Computed values

- amorphous In-Zn oxide (In:Zn = 5:1), O atom (bonded to 4 In; 2.27 Å from the defect) at an O vacancy holding two H (charge +2; as one H on metal and a hydroxyl; the missing O was bonded to 4 In and 1 Zn; nearest metals Zn at 2.0 Å, In at 2.3 Å, In at 2.6 Å, In at 2.7 Å and In at 2.8 Å): HSE06 on r2SCAN geometries (remark: such values missed their lab check; a learned potential made the glass) C_Q(¹⁷O) -1.88 MHz
- amorphous In-Ga-Zn-O (In:Ga:Zn = 2:2:1), O atom (bonded to 1 In, 2 Ga and 1 Zn; 2.32 Å from the defect) at interstitial H (charge -1; as H on metal; nearest metals Ga at 1.6 Å, In at 1.9 Å, Ga at 2.7 Å, Zn at 3.1 Å and Ga at 3.2 Å): HSE06 on r2SCAN geometries (remark: such values missed their lab check; a learned potential made the glass; usually not the lowest form at this charge) C_Q(¹⁷O) -2.69 MHz
- trimethylsilylated α-cristobalite SiO2(101) (2.4 OSiMe3/nm², 2.4 OH/nm²), O atom (in C2H4O2; bonded to H and C) of reacted acetic acid (turned into C3H7O2 (with CH3 from the slab, on Si)), coverage 0.61 × 10¹⁴ cm⁻²: PBEsol ΔSCF on r2SCAN+rVV10 geometries (remark: not checked against measurements; one of several forms of this termination; other products may be lower) BE(O 1s) − BE(O 1s of O bonded to H and C in gaseous AcOH) -2.60 eV
- the reaction Co(PF3)4* → Co(PF3)3* + PF3* on Si-terminated CoSi2(111): optB88-vdW//rev-vdW-DF2 (remark: the same calculation in rev-vdW-DF2 missed its lab check; the surface itself rearranges; the saddle is mainly another motion than the bond's breaking) reaction barrier measured from the adsorbed reactant 0.58 eV
- amorphous In-Ga-Zn-O (In:Ga:Zn = 10:1:1), In atom (neighbours O at 2.09, 2.09, 2.16, 2.18 and 2.28 Å; nearest metal In at 3.36 Å; 2.5 Å from the defect) at an O vacancy (charge +2; the missing O was bonded to 3 In; nearest metals In at 2.3 Å, In at 2.3 Å, In at 2.5 Å, In at 3.1 Å and In at 3.2 Å): LAK on r2SCAN geometries (remark: such values missed their lab check, which had only other elements; a learned potential made the glass; the sign means little, as η is near 1) ¹¹⁵In quadrupolar coupling constant C_Q 282 MHz, ηQ 0.92
- cubic gallium monophosphide, Ga self-interstitial, charge +2, spin 1/2, about Td symmetry, nucleus: P with 4 Ga at 2.35 to 2.36 Å, 9.74 Å from the atom with the most spin, mean of 12 alike: HSE06 atomic spin population (Voronoi partitioning) 0.003 electrons, p-projected spin magnetization within the atom's PAW sphere 0.002 electrons
- RuAl (ruthenium monoaluminide) (Pm-3m), N at an interstitial site, ground-state configuration, N adjacent to 2 Al and 4 Ru, for NH3 reacting to give dissolved N and free H2: RPBE on rescaled r2SCAN geometries (remark: not checked against measurements) solution energy E_sol excluding zero-point energy 1.83 eV, solution energy E_sol with r²SCAN ZPE 1.43 eV
- LuSi (Cmcm), Si on Lu's site paired with one Lu vacancy: RPBE + transition-state theory with r2SCAN vibrations (remark: the same calculation in r2SCAN missed its lab check on diffusion in compounds; its lowest form is 2 × Lu vacancy plus Si interstitial; a lower path may exist) log10 Dd ∥ a (defect diffusivity in cm²/s, T = 300 °C) -15.7
- α-aluminum(III) oxide, substitutional C on the Al site complexed with a missing O atom, charge +1, C1 symmetry, local vibrational mode: the 2nd highest of 2, mainly a stretch of O-C: PBEsol at r2SCAN's lattice (remark: its lab check passed, but had no case like this) mode frequency (harmonic) 1099 cm⁻¹
- bare C54-TiSi2(001), reaction Hf(OiPr)4 → Hf(OiPr)3* + OiPr* (with further changes of bonds; Hf(OiPr)4 = tetraisopropoxohafnium), 1.57 nm² cell: optB88-vdW//r2SCAN+rVV10 (remark: r2SCAN+rVV10 missed its lab check on barriers; a higher saddle may lie on the way; a lower path may exist; other bonds change too; the slab has a lower form) ETS − E(separated reactants) -3.38 eV
- anatase titanium(IV) oxide, substitutional N on the O site, charge 0, spin 1/2, about C2v symmetry, nucleus: O with 3 Ti at 1.92 to 2.00 Å, 2.52 Å from the atom with the most spin, mean of 2 alike: r2SCAN on HSE06 geometries (remark: this charge is never the stable one; in a test radical the isotropic part was over 25% off the all-electron value) a_iso(¹⁷O) -2.20 MHz, uniaxial hyperfine constant b of the oxygen-17 nucleus (A∥ = a + 2b) -2.46 MHz
- hydroxylated monoclinic HfO2(-111) with 2.3 terminal and 2.3 bridging OH/nm², reaction O-H* + HfCp(NMe2)3 → O-Hf(C5H5)(NMe2)2* + HNMe2 (first ligand exchange), 1.31 nm² surface cell: ωB97M-V//r2SCAN+rVV10 (remark: not checked against measurements; other bonds change too) reaction energy ΔE, separated reactants → separated products -2.97 eV, E_rxn with the gaseous product still adsorbed, relative to the separated reactants -2.61 eV
- the reaction CH3CHCH2* → CH3CHCH* + H* on Ru(0001): harmonic transition-state theory on RPBE//rev-vdW-DF2 log10 of the forward rate constant in s⁻¹ at 200 °C 11.5, log10 of the forward rate constant in s⁻¹ at 300 °C 11.8, log10 of the forward rate constant in s⁻¹ at 400 °C 12.0, log10 of the reverse rate coefficient in s⁻¹ per surface site at 300 °C, for unit coverages of the reacting species 7.7, log10 of the reactive uptake coefficient per gas-surface collision at T = 300 °C -2.6
- restructured clean β-Ga2O3(010) after a surface uptake of 7.3 HBr nm⁻², 1.37 nm² surface cell: r2SCAN+rVV10 (remark: a rebuilt layer, which a real surface needn't reach) initial mean Bader charge of surface Ga later bonded to 1 added Br 1.93 e, post-modification mean Bader charge of surface Ga bound to 1 added Br 1.84 e, initial mean bond distance to back-bonded O neighbours, intact bonds, for surface Ga that takes up 1 added Br 1.989 Å, mean Ga–O back-bond length after modification, intact back bonds of surface Ga bonded to 1 added Br 1.925 Å
- Ba-alloyed SrTiO3 perovskite with 6 Ba on the Sr sublattice per 8 formula units, one quasi-random cell, stress-free, space group Cm, pseudocubic axes a ≤ b ≤ c, single domain at 0 K and fixed strain: r2SCAN+rVV10 with PBEsol's Born charges and ε∞ (remark: this method missed its lab check; seems to include a switch that may be irreversible; the cell is polar, so this may be a frozen ferroelectric's response; omits the quantum motion that keeps real SrTiO3 non-polar) a-axis large-signal dielectric constant κ for a ±1 MV/cm field swing 270, field-induced polarization along a at 1 MV/cm (stiffer sense) 5.30 μC/cm2, energy-storage density W at E = 1 MV/cm (E ∥ a, stiffer sense) 2.49 J/cm³, induced polarization P_ind (1 MV/cm, E ∥ a, softer sense) 42.37 μC/cm2, energy-storage density W at E = 1 MV/cm (E ∥ a, softer sense) 4.38 J/cm³
- TaC (tantalum(IV) carbide) (Fm-3m), 1/2[1-10](111) slip: PBEsol on r2SCAN geometries (remark: not checked against measurements) unstable SFE with out-of-plane relaxation only 2823 mJ/m²
- Y3Ge4 (Cmcm), crystal structure from r²SCAN, cell edges a, b, c in order of increasing length: PBEsol + Boltzmann transport with a constant mean free path (remark: the same calculation in r2SCAN missed its lab check) apparent carrier conc. n_Hall at 295 K (from magnitude of avg. RH) 1.00 ×10²² cm⁻³, Hall mobility per nm of mean free path at 295 K 2.21 cm² V⁻¹ s⁻¹
- gaseous RhH(CO)3, name: tricarbonylhydridorhodium: ωB97M-V//ωB97X-D3(BJ) Rh 4d character of the orbital vacated on vertical ionization 80 %, Rh 5s character of the orbital vacated on vertical ionization 14 %, r_rms of the orbital vacated on vertical ionisation 1.2 Å
- [RuF6(H2O)] species in an aqueous medium, pentagonal bipyramidal, triplet: ωB97M-V/SMD//B3LYP-D4 with no outer waters energy of the highest occupied molecular orbital -13.247 eV, LUMO energy (may be a diffuse state) -4.518 eV, continuum solvation energy -64.6 kJ/mol, electric dipole moment (μ) 8.76 D
- the gas-phase reaction SiH2Et2 → SiHEt2 + H: PBE0-D3(BJ) BDE at 298 K 369.9 kJ/mol, entropy of reaction at 298 K and 1 bar 125 J/(mol K)
- gaseous SbClBr2⁺, doublet, cation of: dibromochloroantimony: ωB97X-D3(BJ) E_ZPE 0.078 eV
- Au adatom defect in free-standing monolayer MoTe2 (2H phase): HSE06 (remark: a further charge may be stable) thermodynamically stable charge state with the Fermi level at mid-gap 0.00 e, most positive stable charge state 1 e, most negative stable charge state -1 e
- dissociative electron ionisation of an isolated HfF2 molecule giving neutral HfF, F⁺ and 2 outgoing electrons: PBE0-D3(BJ)//ωB97X-D3(BJ) (remark: not checked against measurements; the spin-orbit correction may lower a closed shell slightly too much) Eth (thermochemical, 0 K) 24.01 eV
- gas-phase electron-impact dissociative ionization Sb(CF3)3 + e⁻ → CF3⁺ + Sb(CF3)2 + 2e⁻: B2GP-PLYP-D3(BJ)//ωB97X-D3(BJ) (remark: not checked against measurements) Eth (thermochemical, 0 K) 11.31 eV